DFT results

- H/Ru(0001) (1 ML, fcc hollow), surface Ru atom (bonded to 2 H and 9 Ru, and to N of the adsorbate; 0.1 Å above the adsorbate-free surface's top heavy atom; one of 2 alike) beside reacted NH (turned into NH2 (with H from the slab, on Ru)), coverage 0.99 per nm²: RPBE ΔSCF on r2SCAN+rVV10 geometries (remark: other products may be lower) binding energy E_b of the ruthenium 3d5/2 level with respect to the Fermi energy after calibration to one experimental line 280.04 eV, binding energy offset of the ruthenium 3d5/2 photoemission peak from the substrate's own peak 0.05 eV
- pristine RuAl(110), surface Ru atom (bonded to 6 Al and 4 Ru, and to I of the adsorbate; 0.1 Å above the adsorbate-free surface's top heavy atom; one of 4 alike) beside intact adsorbed SiI4, coverage 1.00 per nm²: r2SCAN ΔSCF on r2SCAN+rVV10 geometries (remark: its lab check passed, but had no case like this; its calibration, in a metal, may not carry over; at best metastable, as a reacted form is lower) binding energy E_b of the ruthenium 3d5/2 level with respect to the Fermi energy after calibration to one experimental line 278.64 eV